{"formula": "FeAs2", "sg": "Pnnm", "case": "-3% uniaxial strain along [100]", "xc": "PBEsol", "distance from As to its farthest first-shell neighbor [Å]": 2.472, "avg. transverse strain εT [%]": 0.862}